| Crystal | Space group | Case | Theory | Remark | Result |
|---|---|---|---|---|---|
| Ca1 O6 V2 | C2/m, No. 12 | - | DFT-r2SCAN | - | magnetic moment per atom 0.00 μ_B/atom |
| C1 Sc2 | P-3m1, No. 164 | - | HSE06+D3 | the magnetic order is undecided | magnetic moment per atom 0.00 μ_B/atom |
| GaAlSb2 | P-4m2 | - | r2SCAN+rVV10 | - | volume per atom 28.8 Å³ per atom |
| wurtzite BeO | P6_3mc, No. 186 | - | DFT-r2SCAN | - | hydrostatic charge constant (d_h) 0.1 pC/N; minimum principal piezoelectric strain coefficient for a field along the polar axis -0.4 pC/N; max. piezoelectric shear coefficient d_shear 0.8 pC/N; highest piezoelectric coupling k² for thickness-shear vibration 0.2 % |
| B2 Ge2 O7 | C2/m, No. 12 | (100) facet | DFT-r2SCAN | - | E_surf 0.29 J/m² |
| K2 O3 Sn2 | R32, No. 155 | - | r2SCAN+rVV10 | - | modulus of elasticity in shear 23 GPa; E 57 GPa |
| Bi2 Hg1 S2 Se2 | R-3m, No. 166 | (0001) facet | r2SCAN+D4 | - | ionization potential 5.97 eV |
| Hf2 Mg1 N3 | Pnma, No. 62 | - | DFT-r2SCAN | - | optical transmission window width above the lowest-energy plasmon 1.02 eV; width of the photon-energy interval showing hyperbolic behaviour 0.00 eV; C* value in CIELAB colour space 47; lightness index L* 61; a* 21; b* 41 |
| Ag5 Al3 Zn3 | R3m, No. 160 | - | DFT-r2SCAN | - | volumetric mass density 7.71 g/cm³; E_hull (compound itself excluded from the hull) 17 meV atom⁻¹; cohesive energy (E_coh) 2.72 eV/atom; DOS(E_F) 0.24 per eV per atom |
| NOF3 | P21/c | (001) surface | r2SCAN+rVV10 | - | E_surf 0.09 J/m² |
| Co2 W1 | Cmcm, No. 63 | treated as non-magnetic | DFT-r2SCAN | - | volume per atom 11.8 Å³ per atom |
| Ga2 Ir2 Li1 Sn1 | P6_3/mmc, No. 194 | - | DFT-r2SCAN | - | magnetic moment per atom 0.00 μ_B/atom |